Calculated properties

the SnMgGe₂O₆(001) surface (space group C2/c) (8.0 Å thick film) was studied in HSE06, where its E_vac − E_CBM equals 3.24 eV. Within SevenNet-l3i5 (machine-learned potential), the (101) surface of Fe5Ir (space group P4/mmm) (10.7 Å film) is found to have a surface energy of 2.24 J/m². Within r²SCAN+SOC, a neutral Ta vacancy in NbTa₂Hf₂C₅ (space group I4/mmm) (50-atom supercell) is found to have a density of states N(E) averaged over approximately EF ± 0.4 eV of 0.228 states/eV per atom. A neutral S interstitial in CdZnS2 (space group F-43m) (32-atom cell, from the pure elements) was studied in PET-OMAD-S (machine-learned potential), where its formation energy E_f equals 1.67 eV. Within LDA, Hf substituting for Cu in stannite Cu2ZnGeSe4 (space group I-42m) (1 in 8) (remark: doubtful: it includes the strain energy of another functional's geometry) is found to have a ΔE_sub of -0.46 eV. Within HSE06, the Cu₂ThBa₂S₅(010) surface (space group C2/m) (8.1 Å thick film) is found to have a computed direct band gap of 2.167 eV. Within HISS, Sc5Si3 (space group P63/mcm) is found to have a density of states N(E) averaged over approximately EF ± 0.4 eV of 0.410 states/eV per atom. Within PET-OMat-S (machine-learned potential), the (10-11) surface of TiMo4 (space group R-3m) (11.0 Å film) is found to have a surface energy of 3.08 J/m². Sn substituting for As (site 4 of 5) in Ga4B2As5Sb (space group P3m1) (20% Sn) was studied in LDA, where its computed energy gap between occupied and unoccupied states equals 0.000 eV. Within SCAN+rVV10, a substitutional Te impurity at the Sb site (site 3 of 3) in Ga₇AsSb₆ (space group Imm2) (substituted fraction x = 1/12) is found to have a computed energy gap between occupied and unoccupied states of 0.000 eV. the MoVNb₂(110) surface (space group Fm3̄m) (8.9 Å thick film) was studied in HSE06 (remark: doubtful: it includes the strain energy of another functional's geometry), where its surface energy equals 2.54 J/m². Within HISS, the Ag₄AuBa₅(110) surface (space group P4/mmm) (8.5 Å thick film) is found to have a density of states N(E) averaged over approximately EF ± 0.2 eV of 0.825 states/eV per atom. Within mBEEF, ordered Ta₀.₇₅Nb₀.₂₅S₂ (space group R3̄m) is found to have a computed band gap of 0.00 eV. A substitutional Zn impurity at the Ag site in AgAu₄ (space group I4/m) (x_Zn = 16.7%) was studied in PBEsol, where its density of states N(E) averaged over approximately EF ± 0.4 eV equals 0.276 states/eV per atom. Within HSE06, a 2D sheet of CuSn₃O₄ (remark: doubtful) is found to have a work function φ of 4.71 eV. the Cu₂Pt₃Mo(101) surface (space group P4/mmm) (8.0 Å thick film) was studied in PBEsol, where its density of states N(E) averaged over approximately EF ± 0.2 eV equals 0.738 states/eV per atom.